Simulation summary

We ran LDA on Zn2Al (Immm) and found that its computed band gap is 0.0 eV.

We ran TPSS on tin ditelluride (Pa-3) (started as Pbca) and found that its computed band gap is 0.0 eV.

We ran r²SCANh on Sr4MgZnSb4 (Cm) and found that its computed band gap is 1.4 eV.

We ran PBEsol+DMFT on SnVMoS6 (P3m1) (at 1 GPa) and found that its computed band gap is 0.0 eV.

We ran r²SCAN-L on PbMn2S6 (P-31m) (remark: not the ground state) and found that its computed band gap is 0.0 eV.

We ran HSE06 on Ca4La4Sb3As (Amm2) and found that its computed band gap is 0.0 eV.

When SnGeSSe3 (P21/m) is calculated with HSE06+D3, the computed band gap is 0.9 eV.

We ran HSE06 on Fe8Pt6CoPd (P-1) (at 10 GPa) and found that its computed band gap is 0.0 eV.

When CoNi (C2/m) is calculated with PBEsol+SOC, the computed band gap is 0.0 eV.

We ran r2SCAN on Mn3Zn11 (Immm) (-2% biaxial strain in the (001) plane) and found that its computed band gap is 0.0 eV.

When VAg2 (Immm) is calculated with r2SCAN (remark: not the ground state; doubtful), the computed band gap is 0.0 eV.

We ran rev-vdW-DF2 on CH8N4O4Te (P-1) (+2% biaxial strain in the (100) plane) and found that its computed band gap is 3.0 eV.

When Cu2PbS2Te (Imm2) is calculated with vdW-DF3-opt2, the computed band gap is 0.0 eV.

When In3Ga3P2As4 (P3m1) (+2.4% biaxial strain in the (11-20) plane, other dimensions held) is calculated with PBEsol, the computed band gap is 0.0 eV.

We ran MN12-SX on bismuth oxytelluride (I4/mmm) and found that its computed band gap is 0.5 eV.

When C2H6Te6 (P21/c) is calculated with HSE06+D3(BJ), the computed band gap is 0.0 eV.

We ran TASK on Ta2MoSe4Te2 (P-6m2) and found that its computed band gap is 0.0 eV.

When AuNbN2 (R-3m) is calculated with PBEsol0 (remark: doubtful: differences from other cells or methods may come from unequal k-meshes, smearings or other settings), the computed band gap is 1.1 eV.

When Pd3Pt2Fe3 (R-3m) (on the lattice of Co3Pt2Fe3) is calculated with r2SCAN, the computed band gap is 0.0 eV.

We ran PBEsol on Y3InS6 (Cmc21) (-2.25% uniaxial strain along [100], other dimensions held) and found that its computed band gap is 1.7 eV.

When HfCuPb (P63/mmc) (on the lattice of HfCuSn) is calculated with HSE06, the computed band gap is 0.0 eV.

We ran WC on YGaN2 (C2/m) and found that its computed band gap is 1.5 eV.

When Au2CuSb (P4/mmm) is calculated with MVS, the computed band gap is 0.0 eV.

When lithium hexafluorohafnate (P-31m) (at 9 GPa) is calculated with r²SCAN+SOC, the computed band gap is 8.3 eV.